Within r2SCAN with half a core hole, an O atom (neighbours Zn at 1.95 Å (which has 5 O), Ga at 1.98 Å (5 O), Ga at 1.99 Å (5 O), Ga at 2.02 Å (5 O)) in a-InGaZnO (In:Ga:Zn = 1:4:1) (quenched, defect-free, sample ID 6, 1 eV broadening applied, energy calibrant: measured ZnO peak) (remark: not checked against measurements; a learned potential made the glass) is found to have a peak cross-section of the O K-edge absorption (1st of 3 peaks) of 1.20 Mb, a peak cross-section of the O K-edge absorption (2nd of 3 peaks) of 1.17 Mb and a peak cross-section of the O K-edge absorption (3rd of 3 peaks) of 0.71 Mb.
Within r2SCAN with half a core hole, an O atom (neighbours Ga at 1.86 Å (which has 4 O), Ga at 1.90 Å (4 O), Zn at 2.03 Å (4 O), Zn at 2.27 Å (4 O)) in underdense amorphous InGaZnO4 of density 5.24 g/cm³ (quenched, defect-free, sample ID 7, 1 eV broadening applied, energy calibrant: measured ZnO peak) (remark: not checked against measurements; a learned potential made the glass) is found to have a peak cross-section of the O K-edge absorption (1st of 3 peaks) of 1.22 Mb, a peak cross-section of the O K-edge absorption (2nd of 3 peaks) of 1.48 Mb and a peak cross-section of the O K-edge absorption (3rd of 3 peaks) of 0.42 Mb.
Within r2SCAN with a full core hole, an O atom (neighbours Ga at 1.82 Å (which has 4 O), In at 2.17 Å (6 O), Ga at 2.23 Å (6 O), In at 2.28 Å (6 O)) in amorphous indium-gallium oxide (2:1 In:Ga) (lower-energy rearrangement of defect-free quenched sample 5, with a broadening of 1 eV, photon energies calibrated to the peak measured for ZnO) (remark: not checked against measurements; a learned potential made the glass) is found to have a peak cross-section of the O K-edge absorption (1st of 3 peaks) of 1.25 Mb, a peak cross-section of the O K-edge absorption (2nd of 3 peaks) of 0.77 Mb and a peak cross-section of the O K-edge absorption (3rd of 3 peaks) of 0.81 Mb.
Within r2SCAN with half a core hole, an O atom (neighbours Ga at 1.93 Å (which has 4 O), Ga at 1.96 Å (4 O), Ga at 2.00 Å (5 O); 1.98 Å from the defect) at an O vacancy (charge +2; the missing O was bonded to 3 Ga; nearest metals Ga at 1.8 Å, Ga at 2.0 Å, Ga at 2.3 Å, Ga at 2.5 Å and Ga at 3.2 Å) in amorphous indium-gallium oxide (1:5 In:Ga) (1 eV line broadening, absolute energy scale set by the measured peak of ZnO) (remark: not checked against measurements; a learned potential made the glass; includes a lasting rearrangement of the glass) is found to have a peak cross-section of the O K-edge absorption (the only peak) of 1.41 Mb.
Within r2SCAN with a full core hole, an O atom (neighbours Ga at 1.89 Å (which has 4 O), Zn at 1.99 Å (4 O), Zn at 2.00 Å (4 O), Zn at 2.11 Å (4 O)) in amorphous gallium-zinc oxide (1:2 Ga:Zn) (quenched, defect-free, sample ID 6, 1 eV broadening applied, energy calibrant: measured ZnO peak) (remark: not checked against measurements; a learned potential made the glass) is found to have a peak cross-section of the O K-edge absorption (1st of 3 peaks) of 0.98 Mb, a peak cross-section of the O K-edge absorption (2nd of 3 peaks) of 1.24 Mb and a peak cross-section of the O K-edge absorption (3rd of 3 peaks) of 0.42 Mb.
Within r2SCAN with a full core hole, an O atom (neighbours Ga at 1.82 Å (which has 4 O), Zn at 1.97 Å (4 O), In at 2.11 Å (5 O)) in a-InGaZnO (In:Ga:Zn = 3:1:1) (quenched, defect-free, sample ID 7, 1 eV broadening applied, energy calibrant: measured ZnO peak) (remark: not checked against measurements; a learned potential made the glass) is found to have a peak cross-section of the O K-edge absorption (1st of 3 peaks) of 0.97 Mb, a peak cross-section of the O K-edge absorption (2nd of 3 peaks) of 1.01 Mb and a peak cross-section of the O K-edge absorption (3rd of 3 peaks) of 0.49 Mb.
Within r2SCAN with a full core hole, an O atom (neighbours Ga at 1.82 Å (which has 4 O), Zn at 1.94 Å (4 O), In at 2.08 Å (5 O)) in a-InGaZnO (In:Ga:Zn = 2:3:1) (quenched, defect-free, sample ID 8, 1 eV broadening applied, energy calibrant: measured ZnO peak) (remark: not checked against measurements; a learned potential made the glass) is found to have a peak cross-section of the O K-edge absorption (1st of 5 peaks) of 0.89 Mb, a peak cross-section of the O K-edge absorption (2nd of 5 peaks) of 0.88 Mb, a peak cross-section of the O K-edge absorption (3rd of 5 peaks) of 0.63 Mb, a peak cross-section of the O K-edge absorption (4th of 5 peaks) of 0.50 Mb and a peak cross-section of the O K-edge absorption (5th of 5 peaks) of 0.44 Mb.
An O atom (neighbours In at 2.08 Å (which has 5 O), Zn at 2.11 Å (4 O), In at 2.20 Å (5 O), In at 2.36 Å (6 O); 2.85 Å from the defect) at an O vacancy (charge 0; the missing O was bonded to 2 In and 1 Zn; nearest metals Zn at 1.7 Å, In at 2.1 Å, In at 2.5 Å, Zn at 2.7 Å and In at 3.0 Å) in amorphous In-Zn oxide (In:Zn = 5:1) (1 eV broadening, energy scale calibrated to ZnO's measured peak) was studied in r2SCAN with a full core hole (remark: not checked against measurements; a learned potential made the glass; it may ionize in a larger cell), where its peak cross-section of the O K-edge absorption (1st of 3 peaks) equals 1.24 Mb, its peak cross-section of the O K-edge absorption (2nd of 3 peaks) equals 0.58 Mb and its peak cross-section of the O K-edge absorption (3rd of 3 peaks) equals 0.38 Mb.
Within LAK with a full core hole on r2SCAN geometries, an O atom (neighbours Ga at 1.93 Å (which has 5 O), Zn at 2.00 Å (5 O), Zn at 2.01 Å (4 O), Zn at 2.06 Å (4 O)) in amorphous gallium-zinc oxide (1:1 Ga:Zn) (quenched, defect-free, sample ID 2, 1 eV broadening applied, energy calibrant: measured ZnO peak) (remark: not checked against measurements; a learned potential made the glass) is found to have a peak cross-section of the O K-edge absorption (1st of 3 peaks) of 0.91 Mb, a peak cross-section of the O K-edge absorption (2nd of 3 peaks) of 1.01 Mb and a peak cross-section of the O K-edge absorption (3rd of 3 peaks) of 0.50 Mb.
An O atom (of a hydroxyl; neighbours Zn at 2.04 Å (which has 4 O), Zn at 2.05 Å (4 O), In at 2.21 Å (6 O); H at 1.005 Å; 1.01 Å from the defect) at interstitial H (charge +1; as a hydroxyl; nearest metals Zn at 2.3 Å, Zn at 2.4 Å, In at 2.7 Å, Zn at 2.9 Å and Zn at 3.2 Å) in amorphous indium-zinc oxide (1:3 In:Zn) (1 eV line broadening, absolute energy scale set by the measured peak of ZnO) was studied in LAK with a full core hole on r2SCAN geometries (remark: not checked against measurements; a learned potential made the glass; includes a lasting rearrangement of the glass), where its peak cross-section of the O K-edge absorption (1st of 3 peaks) equals 1.20 Mb, its peak cross-section of the O K-edge absorption (2nd of 3 peaks) equals 1.02 Mb and its peak cross-section of the O K-edge absorption (3rd of 3 peaks) equals 0.41 Mb.
Within LAK with a full core hole on r2SCAN geometries, an O atom (neighbours In at 2.09 Å (which has 5 O), In at 2.10 Å (5 O), Zn at 2.11 Å (5 O), In at 2.20 Å (5 O)) in amorphous In-Zn oxide (In:Zn = 2:1) (defect-free, quenched sample 3, 1 eV broadening, energy scale calibrated to ZnO's measured peak) (remark: not checked against measurements; a learned potential made the glass) is found to have a peak cross-section of the O K-edge absorption (1st of 3 peaks) of 0.88 Mb, a peak cross-section of the O K-edge absorption (2nd of 3 peaks) of 1.10 Mb and a peak cross-section of the O K-edge absorption (3rd of 3 peaks) of 0.40 Mb.
Within LAK with a full core hole on r2SCAN geometries, an O atom (neighbours Ga at 1.93 Å (which has 4 O), Ga at 1.95 Å (5 O), Ga at 1.95 Å (3 O), Zn at 2.37 Å (6 O); 2.67 Å from the defect) at an O vacancy (charge 0; the missing O was bonded to 3 Ga; nearest metals Ga at 1.5 Å, Ga at 1.6 Å, Ga at 2.8 Å, Ga at 3.1 Å and Ga at 3.7 Å) in amorphous Ga-Zn oxide (Ga:Zn = 5:1) (1 eV broadening, energy scale calibrated to ZnO's measured peak) (remark: not checked against measurements; a learned potential made the glass) is found to have a peak cross-section of the O K-edge absorption (1st of 3 peaks) of 1.25 Mb, a peak cross-section of the O K-edge absorption (2nd of 3 peaks) of 0.87 Mb and a peak cross-section of the O K-edge absorption (3rd of 3 peaks) of 0.83 Mb.
An O atom (neighbours Zn at 2.03 Å (which has 4 O), In at 2.12 Å (6 O), In at 2.12 Å (5 O), In at 2.54 Å (5 O)) in amorphous indium-zinc oxide (1:1 In:Zn) (quenched, defect-free, sample ID 5, 1 eV broadening applied, energy calibrant: measured ZnO peak) was studied in LAK with a full core hole on r2SCAN geometries (remark: not checked against measurements; a learned potential made the glass), where its peak cross-section of the O K-edge absorption (1st of 3 peaks) equals 0.97 Mb, its peak cross-section of the O K-edge absorption (2nd of 3 peaks) equals 0.77 Mb and its peak cross-section of the O K-edge absorption (3rd of 3 peaks) equals 0.43 Mb.
Within LAK with a full core hole on r2SCAN geometries, an O atom (neighbours In at 2.13 Å (which has 6 O), In at 2.14 Å (5 O), In at 2.16 Å (6 O)) in amorphous In-Ga oxide (In:Ga = 1:1) (defect-free, quenched sample 5, 1 eV broadening, energy scale calibrated to ZnO's measured peak) (remark: not checked against measurements; a learned potential made the glass) is found to have a peak cross-section of the O K-edge absorption (1st of 3 peaks) of 1.16 Mb, a peak cross-section of the O K-edge absorption (2nd of 3 peaks) of 0.81 Mb and a peak cross-section of the O K-edge absorption (3rd of 3 peaks) of 0.66 Mb.
Within r2SCAN with half a core hole, an O atom (of a hydroxyl; neighbours In at 2.28 Å (which has 6 O), In at 2.41 Å (6 O), In at 2.48 Å (6 O); H at 0.965 Å; 0.97 Å from the defect) at interstitial H (charge +1; as a hydroxyl; nearest metals In at 2.7 Å, Zn at 2.7 Å, Zn at 2.8 Å, In at 2.8 Å and In at 2.9 Å) in a-InGaZnO (In:Ga:Zn = 4:1:1) (1 eV line broadening, absolute energy scale set by the measured peak of ZnO) (remark: not checked against measurements; a learned potential made the glass) is found to have a peak cross-section of the O K-edge absorption (1st of 3 peaks) of 1.00 Mb, a peak cross-section of the O K-edge absorption (2nd of 3 peaks) of 1.20 Mb and a peak cross-section of the O K-edge absorption (3rd of 3 peaks) of 0.65 Mb.
An O atom (neighbours Ga at 1.81 Å (which has 4 O), Ga at 1.86 Å (4 O), Zn at 1.99 Å (4 O)) in amorphous gallium-zinc oxide (2:1 Ga:Zn) (quenched, defect-free, sample ID 6, 1 eV broadening applied, energy calibrant: measured ZnO peak) was studied in r2SCAN with half a core hole (remark: not checked against measurements; a learned potential made the glass), where its peak cross-section of the O K-edge absorption (1st of 2 peaks) equals 1.67 Mb and its peak cross-section of the O K-edge absorption (2nd of 2 peaks) equals 0.46 Mb.
An O atom (neighbours Zn at 1.96 Å (which has 4 O), Zn at 2.03 Å (4 O), Zn at 2.03 Å (4 O), In at 2.16 Å (5 O)) in amorphous In-Zn oxide (In:Zn = 1:5) (defect-free, quenched sample 6, rearranged to a lower form, 1 eV broadening, energy scale calibrated to ZnO's measured peak) was studied in r2SCAN with half a core hole (remark: not checked against measurements; a learned potential made the glass), where its peak cross-section of the O K-edge absorption (1st of 5 peaks) equals 1.11 Mb, its peak cross-section of the O K-edge absorption (2nd of 5 peaks) equals 0.93 Mb, its peak cross-section of the O K-edge absorption (3rd of 5 peaks) equals 0.83 Mb, its peak cross-section of the O K-edge absorption (4th of 5 peaks) equals 0.61 Mb and its peak cross-section of the O K-edge absorption (5th of 5 peaks) equals 0.49 Mb.
An O atom (neighbours Ga at 1.82 Å (which has 5 O), In at 2.15 Å (6 O), In at 2.30 Å (6 O), In at 2.53 Å (6 O)) in a-InGaZnO (In:Ga:Zn = 2:1:1) (quenched, defect-free, sample ID 8, 1 eV broadening applied, energy calibrant: measured ZnO peak) was studied in r2SCAN with half a core hole (remark: not checked against measurements; a learned potential made the glass), where its peak cross-section of the O K-edge absorption (1st of 3 peaks) equals 1.20 Mb, its peak cross-section of the O K-edge absorption (2nd of 3 peaks) equals 0.95 Mb and its peak cross-section of the O K-edge absorption (3rd of 3 peaks) equals 0.46 Mb.
Within r2SCAN with a full core hole, an O atom (neighbours Zn at 1.93 Å (which has 4 O), Zn at 1.96 Å (4 O), Zn at 2.06 Å (5 O), Zn at 2.07 Å (5 O)) in amorphous gallium-zinc oxide (1:5 Ga:Zn) (quenched, defect-free, sample ID 2, 1 eV broadening applied, energy calibrant: measured ZnO peak) (remark: not checked against measurements; a learned potential made the glass) is found to have a peak cross-section of the O K-edge absorption (1st of 4 peaks) of 0.83 Mb, a peak cross-section of the O K-edge absorption (2nd of 4 peaks) of 0.88 Mb, a peak cross-section of the O K-edge absorption (3rd of 4 peaks) of 0.53 Mb and a peak cross-section of the O K-edge absorption (4th of 4 peaks) of 0.69 Mb.
Within r2SCAN with a full core hole, an O atom (neighbours In at 2.05 Å (which has 5 O), In at 2.07 Å (6 O), In at 2.12 Å (5 O)) in a-InGaZnO (In:Ga:Zn = 10:1:1) (quenched, defect-free, sample ID 5, 1 eV broadening applied, energy calibrant: measured ZnO peak) (remark: not checked against measurements; a learned potential made the glass) is found to have a peak cross-section of the O K-edge absorption (1st of 2 peaks) of 1.09 Mb and a peak cross-section of the O K-edge absorption (2nd of 2 peaks) of 0.61 Mb.
Within r2SCAN with a full core hole, an O atom (neighbours Ga at 1.86 Å (which has 4 O), Zn at 1.98 Å (4 O), Zn at 2.06 Å (4 O), In at 2.25 Å (6 O)) in a-InGaZnO (In:Ga:Zn = 2:1:3) (quenched, defect-free, sample ID 6, 1 eV broadening applied, energy calibrant: measured ZnO peak) (remark: not checked against measurements; a learned potential made the glass) is found to have a peak cross-section of the O K-edge absorption (1st of 3 peaks) of 1.14 Mb, a peak cross-section of the O K-edge absorption (2nd of 3 peaks) of 0.93 Mb and a peak cross-section of the O K-edge absorption (3rd of 3 peaks) of 0.35 Mb.
An O atom (neighbours Ga at 1.88 Å (which has 3 O), In at 2.05 Å (5 O), In at 2.18 Å (6 O); 2.96 Å from the defect) at an O vacancy (charge 0; the missing O was bonded to 1 In, 1 Ga and 1 Zn; nearest metals Ga at 1.4 Å, Zn at 1.6 Å, In at 2.1 Å, Zn at 3.3 Å and Zn at 3.4 Å) in a-InGaZnO (In:Ga:Zn = 5:1:3) (1 eV line broadening, absolute energy scale set by the measured peak of ZnO) was studied in r2SCAN with half a core hole (remark: not checked against measurements; a learned potential made the glass), where its peak cross-section of the O K-edge absorption (1st of 2 peaks) equals 0.86 Mb and its peak cross-section of the O K-edge absorption (2nd of 2 peaks) equals 1.16 Mb.
Within r2SCAN with half a core hole, an O atom (neighbours Ga at 1.79 Å (which has 4 O), Zn at 1.99 Å (5 O), In at 2.17 Å (6 O); 3.92 Å from the defect) at an O vacancy (charge 0; the missing O was bonded to 2 In, 1 Ga and 1 Zn; nearest metals In at 1.7 Å, Ga at 1.8 Å, Zn at 2.2 Å, In at 2.4 Å and In at 3.4 Å) in amorphous In-Ga-Zn oxide (In:Ga:Zn = 3:2:1) (1 eV broadening, energy scale calibrated to ZnO's measured peak) (remark: not checked against measurements; a learned potential made the glass) is found to have a peak cross-section of the O K-edge absorption (1st of 3 peaks) of 1.06 Mb, a peak cross-section of the O K-edge absorption (2nd of 3 peaks) of 0.93 Mb and a peak cross-section of the O K-edge absorption (3rd of 3 peaks) of 0.85 Mb.
Within r2SCAN with half a core hole, an O atom (neighbours Zn at 1.98 Å (which has 4 O), Zn at 2.10 Å (4 O), In at 2.11 Å (5 O), In at 2.15 Å (5 O)) in amorphous indium-zinc oxide (1:2 In:Zn) (quenched, defect-free, sample ID 6, 1 eV broadening applied, energy calibrant: measured ZnO peak) (remark: not checked against measurements; a learned potential made the glass) is found to have a peak cross-section of the O K-edge absorption (1st of 2 peaks) of 1.09 Mb and a peak cross-section of the O K-edge absorption (2nd of 2 peaks) of 0.93 Mb.